Calculations on YPt$_2$B$_2$C (No. 139) with DFT (r2SCAN) yield a density of 11.05 g/cm³, an energy above competing phases of 62 meV/atom, a cohesive energy of 6.61 eV/atom and a states at Fermi level of 0.37 per eV per atom.
Calculations on RhP$_2$ (No. 205) with DFT (PBE) yield a density of 5.92 g/cm³, an energy above competing phases of 154 meV/atom, a cohesive energy of 4.76 eV/atom and a states at Fermi level of 0.65 per eV per atom. In experiments on RhP2 (arsenopyrite, P21/c), the density is 6.12 g/cm³ (298 K).